Calculated properties

r2SCAN ΔSCF on r2SCAN+rVV10 geometries run on clean Ru(0001), surface Ru atom (bonded to 9 Ru, and to N of the adsorbate; level with the adsorbate-free surface's top heavy atom) beside intact adsorbed imidazole, areal coverage of 0.99 per square nanometer (remark: its lab check passed, but had no case like this) finished: Ru 3d5/2 XPS peak position on a Fermi-referenced binding-energy scale calibrated with one measured line = 279.84 eV, Ru 3d5/2 chemical shift referenced to the substrate's own Ru 3d5/2 line = -0.15 eV, initial-state component of the Ru 3d5/2 binding energy shift with respect to the substrate line = -0.14 eV, screening component of the substrate-referenced ruthenium 3d5/2 binding-energy shift = -0.01 eV